HSE06 predicts that an oxygen vacancy (V_{O}) in o-HfO₂ in Pca2₁, orthorhombic (charge +1, spin 1/2, on the O site with 3 Hf at a mean 2.10 Å, about C1 symmetry, nucleus: O with 3 Hf at 2.05 to 2.14 Å, 3.24 Å from the atom with the most spin, mean of 2 alike) (remark: the electron may be partly the host's own) has a ¹⁷O HFC principal value Aii (lowest in magnitude) of -8.77 MHz, a ¹⁷O HFC principal value Aii (second largest in magnitude) of -8.98 MHz, a principal component of A(¹⁷O) with the largest absolute value of -19.8 MHz and a core contribution to the ¹⁷O Fermi contact term of 2.66 MHz. HSE06 predicts that a fluorine–hydrogen defect pair (Fᵢ–Hᵢ) in alpha-quartz SiO₂ in P3₂21, trigonal (charge -1, spin 1/2, about C1 symmetry, nucleus: O with 2 Si at 1.60 to 1.62 Å, 2.57 Å from the atom with the most spin, the lower in isotropic coupling's size of 2 such) (remark: this charge is never the stable one) has a ¹⁷O HFC principal value Aii (lowest in magnitude) of -3.49 MHz, a ¹⁷O HFC principal value Aii (second largest in magnitude) of -3.58 MHz, a principal component of A(¹⁷O) with the largest absolute value of -10.8 MHz and a core contribution to the ¹⁷O Fermi contact term of 1.60 MHz. HSE06 gives iron in an interstitial position (Feᵢ) in alpha-Al₂O₃ (charge 0, spin 1, about S6 symmetry, nucleus: O with 4 Al at 1.85 to 2.05 Å and 1 Fe at 2.13 Å, 2.13 Å from the atom with the most spin, mean of 6 alike) a ¹⁷O HFC principal value Aii (lowest in magnitude) of -14.4 MHz, a ¹⁷O HFC principal value Aii (second largest in magnitude) of -14.8 MHz, a principal component of A(¹⁷O) with the largest absolute value of -23.9 MHz and a core contribution to the ¹⁷O Fermi contact term of 1.07 MHz. HSE06 gives a hafnium vacancy (V_{Hf}) in ordered Hf₀.₅Zr₀.₅O₂ in Pc, monoclinic (polar orthorhombic phase, Hf and Zr in alternate (001) planes, charge -3, spin 1/2, about C1 symmetry, nucleus: O with 2 Zr at 2.15 to 2.31 Å, 2 Hf at 2.16 to 2.26 Å and 1 O at 2.20 Å, 2.2 Å from the atom with the most spin) (remark: this charge is never the stable one) a ¹⁷O HFC principal value Aii (lowest in magnitude) of -25.5 MHz, a ¹⁷O HFC principal value Aii (second largest in magnitude) of -25.6 MHz, a principal component of A(¹⁷O) with the largest absolute value of -114 MHz and a core contribution to the ¹⁷O Fermi contact term of 24.6 MHz.